ZrTiZnGa(100) surface in I4̄m2, #119, 4.1 Å slab / r2SCAN meta-GGA / workfunction: 3.73 eV
UHg₂(101̄0) surface in P6/mmm, #191, 4.4 Å slab / WC / total magnetic moment per atom: 1.28 Bohr magnetons per atom
In₃GaP₂As₂ in R3m, #160, Sb_P (site 1 of 4), sublattice concentration 1/12 / HISS / theoretical largest spacing between adjacent energy levels near the Fermi level: 1.007 eV / theoretical energy separation between the highest filled and lowest empty states: 1.007 eV
Sc₂CuAg₃Al₆ in P6̄m2, #187 / PET-OMAD-S (machine-learned potential) / compression modulus: 98 GPa
ZrNb3CN3 in P3m1, (11-20) surface, 7.6 Å film / r2SCAN+SOC / density of states within about 0.2 eV of the Fermi energy: 0.546 states/eV per atom
CuAuSn in I4/mmm, #139, Pd_Cu, sublattice concentration 1/10 / DFT-LDA / density of states within about 0.4 eV of the Fermi energy: 0.317 states/eV per atom
Cr5BSi3 in P63/mcm, Ti substituting for Cr (8-fold site), 1 in 20 / BEEF-vdW (remark: doubtful: it includes the strain energy of another functional's geometry) / ΔE_sub: -0.33 eV
Nb₂RhAl₃ in P6₃/mmc, #194, Vac_Nb[0], pure-element reservoirs, 36-atom supercell / WC (remark: doubtful: it includes the strain energy of another functional's geometry) / E_form: 3.63 eV